compound, space group, theory, result
SrEuAs2, "P-62m, hexagonal", r2SCAN+rVV10, density 5.53 g/cm³; energy above competing phases 9 meV/atom; cohesive energy 3.94 eV/atom; states at Fermi level 0.72 per eV per atom
LiMn2AgSb2, P4222, r²SCAN, volume 22.7 Å³ per atom